Simulation summary

crystal	space group	functional	mean interatomic distance between molybdenum and its 2 nearest neighbouring atoms [Å]	mean interatomic distance between titanium and its 2 nearest neighbouring atoms [Å]
monoclinic TiMo2Zr6N3	C2/m, #12	DFT-r2SCAN	2.028	1.967